| Compound | System | Functional | Remark | Result |
|---|---|---|---|---|
| Ga-doped 4H-SiC (P6₃mc, 3.0×10²¹ cm⁻³, 6.25% of C sites substituted) | periodic array of neutral dopants, site beside 4 Si (hexagonal), at the undoped r2SCAN lattice, site symmetry 3m, no spin-orbit coupling | HSE06 on r2SCAN geometries | not checked against measurements; another form is close in energy, and other methods may prefer it; the valence band edge is ill-defined | theoretical mean energy of the lowest majority-spin impurity band in the gap (above the valence band edge) 0.80 eV; theoretical bottom of the lowest majority-spin impurity band in the gap (above the valence band edge) 0.44 eV; theoretical top of the lowest majority-spin impurity band in the gap (above the valence band edge) 2.38 eV; filling of the lowest majority-spin impurity band in the gap 94 %; share on Ga of the lowest majority-spin impurity band in the gap 33 %; share on Ga's neighbors of the lowest majority-spin impurity band in the gap 26 % |
| In-doped 4H-SiC (P6₃mc, 1.3×10²¹ cm⁻³, 2.78% of C sites substituted) | periodic array of neutral dopants, site beside 4 Si (hexagonal), at the undoped r2SCAN lattice, site symmetry 3m, no spin-orbit coupling | LAK on r2SCAN geometries | not checked against measurements; another form is close in energy, and other methods may prefer it | theoretical mean energy of the lowest majority-spin impurity band in the gap (above the valence band edge) 1.14 eV; theoretical bottom of the lowest majority-spin impurity band in the gap (above the valence band edge) 0.91 eV; theoretical top of the lowest majority-spin impurity band in the gap (above the valence band edge) 1.28 eV; filling of the lowest majority-spin impurity band in the gap 100 %; share on In of the lowest majority-spin impurity band in the gap 34 %; share on In's neighbors of the lowest majority-spin impurity band in the gap 28 % |
| 3C-SiC:In (F-43m, [In] = 1.5×10²¹ cm⁻³, 3.12% of C sites) | periodic array of neutral dopants, at the undoped r2SCAN lattice, no spin-orbit coupling | LAK on r2SCAN geometries | not checked against measurements | theoretical mean energy of the lowest majority-spin impurity band in the gap (above the valence band edge) 1.38 eV; theoretical bottom of the lowest majority-spin impurity band in the gap (above the valence band edge) 1.24 eV; theoretical top of the lowest majority-spin impurity band in the gap (above the valence band edge) 1.91 eV; filling of the lowest majority-spin impurity band in the gap 100 %; share on In of the lowest majority-spin impurity band in the gap 32 %; share on In's neighbors of the lowest majority-spin impurity band in the gap 27 % |